| compound | space group | case | functional | remark | result |
|---|---|---|---|---|---|
| titanium disilicide (TiSi2) | Fddd | point defect Ga_Ti, chemical potentials bounded by the elemental phases or spontaneous vacancy formation, competing compounds not considered | r2SCAN | not checked against measurements | solution energy of Ga under Ti-rich conditions, relative to bulk Ga 4.11 eV; solution energy of Ga under Si-rich conditions, relative to bulk Ga 2.52 eV |
| pentatitanium trisilicide (Ti5Si3) | P6_3/mcm | point defect O_i, lowest-energy site, O coordinated by 6 Ti, O from H2O with H2 released | r2SCAN | not checked against measurements | solution energy without ZPE correction -3.22 eV; heat of solution with zero-point correction -3.46 eV |